Formula	Space group	System	Method	Remark	ΔEf [eV]
SnPt2Sb3	Pm, no. 6	neutral vacancy on the platinum sublattice (V_Pt) (next to 4 Sb and 2 Sn), 24-atom cell, from the pure elements	PBEsol	-	2.74
Ga3Co4Cr	P4/mmm, no. 123	neutral vacancy on the cobalt sublattice (V_Co) (8-fold site), 32-atom cell, from the pure elements	PET-OMat-S (machine-learned potential)	-	0.45
ZnPd2Sr	C2/m, no. 12	neutral palladium-on-strontium antisite (Pd_Sr) (20-fold site), 36-atom cell, from the pure elements	vdW-DF2	doubtful: it includes the strain energy of another functional's geometry	0.61
YAl6	P4/nbm	neutral Y-on-Al antisite (5-fold site), 28-atom cell, Al-rich	r2SCAN	-	0.90
YGa2AlN4	Pmm2	neutral Y-on-Ga antisite, 32-atom cell, from the pure elements	LDA	doubtful: it includes the strain energy of another functional's geometry	-1.92
Ti4AgIn3	I4/mmm	neutral In-on-Ti antisite, 32-atom cell, from the pure elements	r²SCAN+SOC	doubtful: it includes the strain energy of another functional's geometry	0.51
Sr2MgS3	P-3m1	neutral Cu interstitial, 24-atom cell, from the pure elements	HSE06	doubtful: it includes the strain energy of another functional's geometry	2.99
AlCr8Zr3	P3m1, no. 156	neutral aluminum-on-chromium antisite (Al_Cr) (site 1 of 4), 36-atom cell, from the pure elements	MACE-MPA-0 (machine-learned potential)	-	-0.64
Cd5MgSTe5	P3m1, no. 156	neutral sulfur-on-tellurium antisite (S_Te) (site 2 of 5), 36-atom cell, from the pure elements	HSE06	doubtful: it includes the strain energy of another functional's geometry	-0.26
Ga2O3	P63/mmc, no. 194	neutral vacancy on the oxygen sublattice (V_O) (4-fold site), 40-atom cell, O-rich	PBEsol	-	4.40
ZnWNb14	P4/mmm, no. 123	neutral tungsten-on-niobium antisite (W_Nb) (site 2 of 5), 32-atom cell, from the pure elements	PBEsol	-	0.05
PbCdSnS3	P3m1	neutral Cd-on-Pb antisite, 24-atom cell, from the pure elements	SCAN	doubtful: it includes the strain energy of another functional's geometry	-0.01
InGa5Sb6	P3m1	neutral Ga vacancy (site 5 of 5), 36-atom cell, from the pure elements	HSE06	doubtful: it includes the strain energy of another functional's geometry	2.92
Ti3C2O	C2/m, no. 12	neutral vacancy on the carbon sublattice (V_C) (site 3 of 3), 36-atom cell, from the pure elements	PBEsol	-	1.74
Ga2InAs2Sb	Cm, no. 8	neutral hydrogen interstitial defect (H_i), 36-atom cell, from the pure elements	PBEsol	-	1.38
MnTiO4	P21/c, no. 14	neutral vacancy on the oxygen sublattice (V_O) (next to 2 Mn and 1 Ti), 36-atom cell, from the pure elements	PBEsol	-	3.03